First-principles data

1. tantalum niobium phosphide (TaNbP₄) (Cm), point defect Nb_Ta⁰, 36-atom host supercell, chemical potentials taken from the elemental phases: DFT-PBE formation energy E_f -0.07 eV